[MVS] Zn2SeO in P-4m2 (remark: doubtful): hole conductivity effective mass (directional harmonic mean) = 0.697 m₀
[r²SCAN+rVV10] CO2 in P42/mnm, at 4 GPa (remark: doubtful): hole conductivity effective mass (directional harmonic mean) = 1.975 m₀
[r²SCAN+rVV10] GaBP2 in Aem2 (remark: doubtful: the gap is so narrow that the bands may be inverted): hole conductivity effective mass (directional harmonic mean) = 0.432 m₀
[rVV10] C₂₀H₂₈O₄ in P1̄, #2 (remark: doubtful: the cell isn't fully relaxed): hole conductivity effective mass (directional harmonic mean) = 5.365 m₀
[DFT (PBEsol)] Ba2MnB2O6 in C2/m, spins ferromagnetic (remark: doubtful): hole conductivity effective mass (directional harmonic mean) = 1.881 m₀
[r2SCAN meta-GGA] Ne in Im3̄m, #229, at 2 GPa (remark: doubtful): hole conductivity effective mass (directional harmonic mean) = 4.470 m₀
[DFT-LDA] TaLaN₂O in P3₂21, #154: hole conductivity effective mass (directional harmonic mean) = 1.121 m₀
[r2SCAN meta-GGA] K₄Te₃Se in Pm, #6: hole conductivity effective mass (directional harmonic mean) = 0.619 m₀, median optical transition energy E_med = 4.684 eV
[GLLB-SC] Cs4RbCuSb2 in R-3m, +1% uniaxial strain along [1-100] (remark: doubtful): hole conductivity effective mass (directional harmonic mean) = 1.205 m₀
[rev-vdW-DF2] HfSnTi₂S₈ in P3m1, #156 (remark: doubtful: the gap is so narrow that the bands may be inverted): hole conductivity effective mass (directional harmonic mean) = 0.801 m₀
[DFT (PBEsol)] Ta₂Sc₄O₁₁ in P1̄, #2 (remark: doubtful): hole conductivity effective mass (directional harmonic mean) = 1.872 m₀
[DFT (PBEsol)] Cd₄SSe₂Te in I4̄2m, #121: hole conductivity effective mass (directional harmonic mean) = 0.167 m₀, VRH shear modulus G = 15.45 GPa, E_VRH = 42.13 GPa, second-order elastic constant C11 = 63.44 GPa, second-order elastic constant C12 = 45.35 GPa
[rVV10] ErSBr in Pmmn, #59 (remark: doubtful: the gap is so narrow that the bands may be inverted): hole conductivity effective mass (directional harmonic mean) = 0.461 m₀
[TASK] TaLi₃S₃Te in R3m, #160: hole conductivity effective mass (directional harmonic mean) = 2.099 m₀
[rVV10] α-PbO in P4/nmm, #129, +1% uniaxial strain along [100] (remark: doubtful): hole conductivity effective mass (directional harmonic mean) = 2.361 m₀
[r2SCAN meta-GGA] Mo₄MgCa₃O₁₆ in C2, #5, +4.5% shear strain between [001] and [010] (remark: doubtful): hole conductivity effective mass (directional harmonic mean) = 4.918 m₀
[AM05] Zn₂CsI₅ in C2, #5 (remark: doubtful): hole conductivity effective mass (directional harmonic mean) = 1.236 m₀
[rev-vdW-DF2] La₂Te₂S in R3̄m, #166: hole conductivity effective mass (directional harmonic mean) = 1.559 m₀
[rSCAN] LaFCl₂ in R3m, #160, +1.5% uniaxial strain along [1-100], other dimensions held: hole conductivity effective mass (directional harmonic mean) = 1.342 m₀
[LAK] PbMg₃SrN₄ in Cm, #8 (remark: doubtful): hole conductivity effective mass (directional harmonic mean) = 1.016 m₀
[EV93] LaAlF6 in Fm-3m, -2% uniaxial strain along [110] (remark: doubtful): hole conductivity effective mass (directional harmonic mean) = 5.800 m₀
[mBJ] CdLaPSe in R3̄m, #166: hole conductivity effective mass (directional harmonic mean) = 0.904 m₀
[TASK] α-CaF₂, -1% uniaxial strain along [111]: hole conductivity effective mass (directional harmonic mean) = 2.129 m₀
[r2SCAN meta-GGA] Pb₂Cd₃Se₄Te in R3m, #160: hole conductivity effective mass (directional harmonic mean) = 0.350 m₀
[rev-vdW-DF2] CSe₂ in P4₂/mnm, #136, +1.5% shear strain between [110] and [001] (remark: doubtful): hole conductivity effective mass (directional harmonic mean) = 0.945 m₀
[GLLB-SC] Y₂CBrCl in Cm, #8, Cm order (remark: doubtful): hole conductivity effective mass (directional harmonic mean) = 1.298 m₀
[rVV10] C₄H₅BrIN₃ in P1̄, #2 (remark: doubtful): hole conductivity effective mass (directional harmonic mean) = 5.288 m₀
[DFT (PBEsol)] CuK₂Rb₃AsP in R3̄m, #166, R-3m order with 100% unlike pairs (remark: doubtful): hole conductivity effective mass (directional harmonic mean) = 1.391 m₀
[r2SCAN meta-GGA] InK₄BrCl₄ in Cm, #8, +2.4% biaxial strain in the (001) plane: hole conductivity effective mass (directional harmonic mean) = 1.091 m₀, E_strain = 3.416 meV atom⁻¹, average in-plane stress (σxx + σyy)/2 (tensile > 0) = 0.771 GPa
[LAK] Sb₄N₆S in Pnnm, #58: hole conductivity effective mass (directional harmonic mean) = 2.244 m₀
[PBEsol+D3(BJ)] In₂O₃ in C2/m, #12: hole conductivity effective mass (directional harmonic mean) = 1.208 m₀
[DFT-LDA] half-Heusler NiTiGe in F4̄3m, #216, +0.8% uniaxial strain along [111]: hole conductivity effective mass (directional harmonic mean) = 0.884 m₀, E_strain = 0.592 meV atom⁻¹, longitudinal stress in uniaxial tension (+) or compression (−) = 2.075 GPa